Calculated properties

Within r2SCAN meta-GGA, an O atom (bonded to 2 In and 2 Zn; to 2 In and 1 Zn without the defect; 2.70 Å from the defect) at an O vacancy holding one H (charge -1; as H on metal; the missing O was bonded to 3 In; nearest metals In at 1.7 Å, In at 1.9 Å, In at 2.2 Å, In at 3.3 Å and In at 3.7 Å) in amorphous indium zinc oxide with an atomic In:Zn ratio of 2:1 (remark: such values missed their lab check; a learned potential made the glass; it may ionize in a larger cell; metals trap two of the electrons, and in HSE06 such forms are almost never as stable as charge +1) is found to have a C_Q(¹⁷O) of -2.47 MHz and an electric-field-gradient (EFG) asymmetry η of 0.84.
S on P's site next to a vacancy of P in zinc-blende InP (F-43m) (charge +1, spin 1/2, about C1 symmetry, nucleus: S with 3 In at 2.58 to 2.61 Å, part of the defect, 6.27 Å from the atom with the most spin) was studied in HSE06 hybrid DFT (remark: this charge is never the stable one; the isotropic part lacks core polarization), where its isotropic ³³S hyperfine constant equals 24.8 MHz and its uniaxial hyperfine constant (A∥ − a)/2 of sulfur-33 equals 1.06 MHz.
Within HSE06 on r²SCAN geometries, an O atom (bonded to 1 In and 3 Zn; 3.58 Å from the defect) at an O vacancy holding one H (charge +1; as H on metal; the missing O was bonded to 1 In and 3 Zn; nearest metals Zn at 1.9 Å, Zn at 2.0 Å, In at 2.3 Å, Zn at 2.6 Å and Zn at 3.4 Å) in amorphous indium zinc oxide with an atomic In:Zn ratio of 1:2 (remark: such values missed their lab check; a learned potential made the glass) is found to have a C_Q(¹⁷O) of -2.80 MHz.
Within LDA on r²SCAN+rVV10 geometries, a freestanding HfO2 membrane with (011) faces and 8 cation layers, derived from the polar oIII polymorph (Pca2_1) (polar axis ∥ c, 3 O removed and 3 NH put in instead at each surface of a 37 Å² cell) (remark: not checked against measurements; it may have no barrier to the lower form; sensitive to the arrangement of H; only metastable) is found to have a ΔE_vac (P+ surface minus P− surface) of -0.76 eV.
An In atom (bonded to 5 O at 2.07 to 2.26 Å) in amorphous InGaZnO_x (In/Ga/Zn molar ratio 4/1/1) (defect-free quenched configuration #7) was studied in r²SCAN with semicore states (remark: such values missed their lab check, which had only other elements; a learned potential made the glass), where its QCC C_Q for In-115 equals -158 MHz.
Within r²SCAN on HSE06 geometries, Ru_i in alpha-Al2O3 (R-3c, #167) (charge +3, spin 1/2, about C1 symmetry, nucleus: Ru with 6 O at 1.93 to 2.07 Å and 1 Al at 2.26 Å, part of the defect and with the most spin) is found to have a Voronoi spin population of the atom of 0.781 electrons.
Within LAK ΔSCF on r²SCAN geometries, an N atom (bonded to 1 Ta at 1.90 Å and 2 Hf at 2.19 Å; 0.1 Å from the defect's centre; 1.9 Å into the amorphous HfO2 from the electrode's outer plane) at an O vacancy (2.0 Å into the amorphous HfO2 from the electrode's outer plane) in a stack of amorphous HfO2 between TaN(001) electrodes with 4.8 more O per nm² (remark: atoms' shifts narrowly missed their lab check; one small model of the interface; the stack has a lower, rebuilt form; includes a wider rearrangement of the stack; atoms move off their sites) is found to have a N 1s XPS peak position in binding energy (E_F = 0, calibrated to one measured peak) of 396.25 eV and a N 1s core-electron binding energy (CEBE) minus its mean inside the electrode without the defect of -1.72 eV.
Within DD-r²SCAN, Ta_Ga in CuAu-type InGaAs2 (ordered phase of the alloy, minimum-energy defect configuration at each q) (remark: not checked against measurements) is found to have a trap level E_t − E_v (2+/+) of 0.13 eV, a pressure coefficient of the energy separation from the VBM up to the (+2/+1) level of -24 meV/GPa and a pressure coefficient of E_C − ε(+2/+1) of 123 meV/GPa.
Within PBE0-D3(BJ)//ωB97X-D3(BJ), the pre-reaction complex of the gas-phase protolysis Ta(CH3)3Cl2 + PH3 → Ta(CH3)2(PH2)Cl2 + CH4 (multiplicity = 1) (remark: not checked against measurements) is found to have an enthalpy at 298 K with respect to the infinitely separated reactants of -9.1 kJ/mol.
Within ωB97M-V//ωB97X-D3(BJ), the gas-phase protolysis Ti(NH2)CpCl2 + NH3 → Ti(NH2)2CpCl + HCl is found to have a κ_Eckart (highest TS, 100 °C) of 1, a κ_Eckart (highest TS, 200 °C) of 1, a κ_Eckart (highest TS, 300 °C) of 1 and a κ_Eckart (highest TS, 400 °C) of 1.
Within r2SCAN meta-GGA, the O-S pair (interstitial O and S on Ru's site) in Ru (P63/mmc) (96-site supercell, 3.34 Å apart, sharing no host neighbours, O beside 4 Ru) (remark: not checked against measurements; the interaction reaches far, so further shells and periodic images may matter) is found to have an E_b (positive if bound) of 0.348 eV.
adsorbed cyclo[CH2CH2CH2CHCH] on the Al-terminated Ni2Al3(10-11) surface was studied in RPBE//rev-vdW-DF2 (remark: the same calculation in rev-vdW-DF2 missed its lab check), where its chemisorption or physisorption energy (negative if bound) equals -0.78 eV and its energy of formation from CH4(g) and H2(g) equals 4.59 eV.
One impact of a neutral 25 eV F atom on Si(100)-(2×1), with one Br on each dimer atom (incident along the normal, on a line that passes 0.93 Å from Br 2.1 Å above the top and 0.70 Å from Si at the top, slab at 0 K, depths below the host's highest atom, negative above it) was studied in r²SCAN molecular dynamics (remark: one trajectory, not a mean), where its projectile's kinetic energy 0.6 fs into the simulation equals 25.46 eV, its projectile's kinetic energy 4.5 fs into the simulation equals 25.54 eV, its projectile's kinetic energy 8.4 fs into the simulation equals 25.72 eV, its projectile's kinetic energy 12.3 fs into the simulation equals 24.32 eV, its projectile's kinetic energy 16.6 fs into the simulation equals 15.10 eV and its projectile's kinetic energy 21.6 fs into the simulation equals 18.81 eV.
Within r²SCAN with semicore states, an In atom (bonded to 6 O at 2.10 to 2.39 Å) in amorphous InGaZnO_x (In/Ga/Zn molar ratio 1/2/1) (defect-free quenched configuration #8) (remark: such values missed their lab check, which had only other elements; a learned potential made the glass) is found to have a QCC C_Q for In-115 of -127 MHz.
polar o-Hf0.5Zr0.5O2 with 6.25% of the cations replaced by Er and 1.56% of the O sites left vacant as compensation (Hf15Zr15Er2O63 SQS supercell, one configuration, matched to the polar phase's (001) plane at +2% biaxial strain, own lowest-energy orientation) was studied in HSE06 on r²SCAN+rVV10 geometries (remark: not checked against measurements; 4f levels left out), where its computed energy band gap (counting any defect levels) equals 4.94 eV.
Within r2SCAN meta-GGA, Ge_La in hexagonal La2O3 (total spin moment of 0 μB in the -1 charge state and 1 μB in the -2 charge state) (remark: one charge is never the lowest (negative U); such energies were too low in their lab check) is found to have a vertical excitation energy from the defect level to the CBM, initial charge state -2 of 2.03 eV.
An ordered alloy with vanadium at a site fraction x = 1/8 on the titanium sublattice of TiN (Fm-3m, #225) (neutral Ti7VN8 cell of symmetry Fm-3m, in tension along [100], other stresses relaxed) was studied in r2SCAN meta-GGA, where its elastic strain energy per atom under a tensile strain of 1% equals 1.6 meV per atom, its elastic strain energy per atom under a tensile strain of 2.5% equals 9.4 meV per atom, its elastic strain energy per atom under a tensile strain of 5% equals 34.1 meV per atom, its elastic strain energy per atom under a tensile strain of 7.5% equals 69.8 meV per atom, its elastic strain energy per atom under a tensile strain of 10% equals 112.8 meV per atom and its elastic strain energy per atom under a tensile strain of 12.5% equals 159.6 meV per atom.
Within LAK on r²SCAN geometries, an O atom (bonded to 1 In and 2 Zn; 2.67 Å from the defect) at interstitial H (charge -1; as H on metal; nearest metals Zn at 1.6 Å, In at 2.0 Å, In at 2.7 Å, Zn at 2.7 Å and Zn at 2.8 Å) in amorphous indium zinc oxide with an atomic In:Zn ratio of 1:1 (remark: such values missed their lab check; a learned potential made the glass; usually not the lowest form at this charge; includes a lasting rearrangement of the glass) is found to have a C_Q(¹⁷O) of 5.03 MHz.
Br migration by the interstitial mechanism in TiSi2 (Cmcm) (at rest Br takes a site of Si and pushes that atom out, in the fastest direction, along [001], under 1 bar each of HBr and H2, as if the solution stayed dilute and no compound formed) was studied in PBEsol + harmonic transition-state theory on rescaled r²SCAN geometries and vibrations (remark: not checked against measurements; the lowest interstitial has a host atom off its site, which may take a high barrier to reach; the small cell strains the saddle, raising its energy; one hop wasn't confirmed by a DFT saddle, so a barrier may be higher; a lower path may have been missed; reaching this path from the most stable site may cost more), where its log10 permeability in atoms/(m·s) at 100 °C equals -106.7, its log10 permeability in atoms/(m·s) at 400 °C equals -51.5 and its log10 permeability in atoms/(m·s) at 800 °C equals -25.8.
the HF-mediated cleavage, with H3PO4, of the Si–N bond in the SiO_xN_y cluster Si(OSiH3)(NH2)2–NHSiH3 in aqueous solution (3 extra explicit H2O, [preassociated etchant] = 1 M, associative mechanism) was studied in ωB97M-V/SMD//B3LYP-D4 (remark: this method missed its lab check), where its ΔG for forming the fourth intermediate, an adduct, from the isolated reactants at 25 °C equals -107.1 kJ/mol, its ΔG(TS5, Si-N breaking) at 25 °C relative to separated reactants equals -76.2 kJ/mol and its ΔG of the product complex vs. separated reactants (25 °C) equals -87.8 kJ/mol.
F_i in ZrSiO4 (I41/amd, #141) was studied in DD-RSH-CAM (remark: the guest may have taken a host atom's site; this charge state isn't settled), where its d_min(F–Si), q = +3 equals 1.64 Å.
outward migration of oxygen at the Si/Ti-terminated (0001) surface of Ti5Si3 (initial state: most stable site 2.15–4.3 Å deep, final state: most stable subsurface site down to 2.15 Å, moving atom: the most weakly adsorbed of 5 O per cell (10.4 nm⁻²), others remain adsorbed) was studied in rev-vdW-DF2 (remark: not checked against measurements), where its overall activation barrier E_a (not ZPE-corrected) equals 2.69 eV, its ZPE-corrected barrier minus uncorrected barrier equals -0.01 eV and its pre-exponential factor at 300 °C equals 5.7e+12 s⁻¹.
Within optB88-vdW//rev-vdW-DF2, SiH2I adsorbate on delta-Ni2Si(100) indexed with b < a < c, Ni termination, precovered with CO at 5.7 nm⁻² (1.05 nm² surface supercell) (remark: the same calculation in rev-vdW-DF2 missed its lab check on clean surfaces; the layer rearranges into a higher form than its reference, and a lower one may exist) is found to have a formation energy relative to SiH4(g), HI(g) and H2(g) of -2.26 eV.
Within HSE06 on r²SCAN geometries, an H atom (neighbours In at 1.83 Å (which has 5 O), In at 2.05 Å (5 O); nearest O at 2.61 and 2.72 Å) at an O vacancy holding two H (charge 0; as two H on metals; the missing O was bonded to 4 In; nearest metals In at 2.2 Å, In at 2.3 Å, In at 2.4 Å, In at 2.8 Å and Zn at 3.0 Å) in amorphous InGaZnO_x (In/Ga/Zn molar ratio 2/1/3) (remark: such values missed their lab check, which had only other elements; a learned potential made the glass) is found to have a C_Q (e²qQ/h) of ²H of 0.063 MHz and an electric-field-gradient (EFG) asymmetry η of 0.06.